Computed values

According to DD-PBE0 on HSE06 geometries, an Au substitutional paired with a Li interstitial in diamond cubic Si [Fd-3m] (charge -1, spin 1/2, about C1 symmetry, nucleus: Si with 3 Si at 2.32 to 2.36 Å, 1 Au at 2.41 Å and 1 Li at 2.69 Å, 3.81 Å from the atom with the most spin) (remark: rough, as it's sensitive to the k-mesh; the isotropic part lacks core polarization) has an isotropic part of the ²⁹Si hyperfine tensor of -24.3 MHz and a ²⁹Si dipolar hyperfine coupling T (A∥ = a_iso + 2T) of -7.29 MHz.
According to HSE06, substitutional Mg on the Si site paired with a F interstitial in 4H-SiC (4H polytype, charge 0, spin 1/2, on the quasi-cubic site of Si, about Cs symmetry, nucleus: Si with 4 C at 1.86 to 1.93 Å and 1 Mg at 2.64 Å, 1.86 Å from the atom with the most spin) (remark: the isotropic part lacks core polarization) has an isotropic part of the ²⁹Si hyperfine tensor of 28.4 MHz and a ²⁹Si dipolar hyperfine coupling T (A∥ = a_iso + 2T) of -1.24 MHz.